DFT results

According to vdW-DF3-opt1, Ba2Al2Se5 in P-3m1 has a lowest optical phonon at the zone centre (negative if imaginary) of 44.46 cm⁻¹.
According to PBEsol, C1 Hf2 N3 Ta2 in Pmmm, No. 47 has a lowest optical phonon at the zone centre (negative if imaginary) of 96.11 cm⁻¹, an electron-phonon coupling constant λ of 0.894 and an electrons' mean free path at 300 K of 3.994 nm.